First-principles data

r²SCAN + T-matrix and Boltzmann transport run on zinc-blende Ge0.5Si0.5, iridium substitutional on silicon (Ir_Si), ordered approximant, net defect charge +1 e, e-ph scattering omitted (remark: this method missed its lab check on dopants that give free carriers; the real, disordered material conducts heat much less well) finished: threshold defect concentration (lowering the lattice thermal conductivity at 300 K by 10%) = 9.7e+17 cm⁻³, threshold defect concentration (lowering the lattice thermal conductivity at 300 K by 50%) = 2.6e+19 cm⁻³